Simulation summary

1. PtTiSi(210) surface in Pnma, No. 62: DFT-r2SCAN adsorption energy of whole H2 in r2SCAN -0.36 eV
2. AlFe2Si3(201) surface in P4/nmm, No. 129: DFT-r2SCAN adsorption energy of whole H2 in r2SCAN -0.69 eV
3. B2 RhAl in Pm-3m, (110) surface: DFT-r2SCAN adsorption energy of whole H2 in r2SCAN -0.57 eV
4. Ni2HoSi2(103) surface in I4/mmm, No. 139: DFT-r2SCAN adsorption energy of whole H2 in r2SCAN -0.36 eV
5. Cu4Sm3Ge4(011) surface in Immm, No. 71: DFT-r2SCAN adsorption energy of whole H2 in r2SCAN -0.20 eV
6. Au4La3Ge4(107) surface in Immm, No. 71: DFT-r2SCAN adsorption energy of whole H2 in r2SCAN -0.13 eV
7. Ag7CuPd2(21-1) surface in Pm, No. 6: DFT-r2SCAN adsorption energy of whole H2 in r2SCAN -0.22 eV
8. La3Cu4Ge4 in Immm, (121) surface: DFT-r2SCAN adsorption energy of whole H2 in r2SCAN -0.15 eV
9. PdYSi3(100) surface in I4mm, No. 107: DFT-r2SCAN adsorption energy of whole H2 in r2SCAN -0.20 eV
10. TiN(100) surface: DFT-r2SCAN adsorption energy of whole H2 in r2SCAN -0.08 eV